HSE06+D3(BJ) run on TaW3S2Se6 [P-6m2], Sb substituting for Se (site 2 of 3), 4.17% Sb finished: electronic density of states near the Fermi level (within about 0.4 eV) = 0.236 states/eV per atom
MS-B86bl run on Li2RbF3 [I4/mmm, No. 139] finished: effective mass of electrons = 0.59 mₑ
r2SCAN run on Mo5W4Zr [P4/mmm, No. 123], (110) face, 6.7 Å thick film finished: surface energy = 3.1 J/m^2
HSE06 run on Y2Pt3Cu [P63/mmc] finished: electronic density of states near the Fermi level (within about 0.4 eV) = 0.325 states/eV per atom
LDA run on ordered Hf0.5Ti0.5Te2 [P-3m1, No. 164], I_Te (site 2 of 4), site fraction 1/24 (remark: doubtful: it includes the strain energy of another functional's geometry) finished: ΔE_sub = -0.7 eV
HSE12s run on Ni2Co3Fe [C2/m, No. 12] finished: electronic density of states near the Fermi level (within about 0.2 eV) = 0.283 states/eV per atom, spin polarisation near the Fermi level = -33.19 %, maximum local spin moment = 3.345 Bohr magnetons
PBEsol run on Y6C2PS3 [C2/m, No. 12] finished: lowest optical phonon frequency at Γ (imaginary shown as negative) = 129.0 cm-1
EV93 run on MnCa5Se6 [C2/m, No. 12], neutral Se_i, 36 atoms/cell finished: M_tot per cell = 15 Bohr magnetons, maximum local spin moment = 4.410 Bohr magnetons
r2SCAN run on Pt5PbSi [P4/mmm], neutral Pb interstitial, 28-atom cell finished: max. displacement of host atoms = 2.711 Å
r²SCAN+D3(BJ) run on MoV2S6 [C2/m, No. 12], atomically thin sheet, N = 2 layers finished: vacuum work function = 5.8 eV
r²SCAN+SOC run on SnGe2 [Cmcm, No. 63], (110) face, H-terminated 8.2 Å slab finished: VBM depth below vacuum = 4.7 eV
r²SCAN+rVV10 run on Ge3Bi2S6 [R3m, No. 160], neutral Bi_i, 33-atom supercell, referenced to the pure elements finished: E_form = 0.9 eV
MS0 run on L11 CuPt, Pb_Pt, site fraction 1/16 finished: electronic density of states near the Fermi level (within about 0.4 eV) = 0.523 states/eV per atom
vdW-DF run on NbRu2Al [Fm-3m], Sb substituting for Ru, 6.25% Sb finished: electronic density of states near the Fermi level (within about 0.4 eV) = 0.465 states/eV per atom
PBEsol run on Bi4In2Ba3 [C2/m, No. 12], (010) face, 9.8 Å thick film finished: vacuum work function = 3.4 eV
PBEsol run on SnInNi3S2 [R-3m, No. 166], Zn_In, site fraction 1/4 finished: electronic density of states near the Fermi level (within about 0.4 eV) = 0.470 states/eV per atom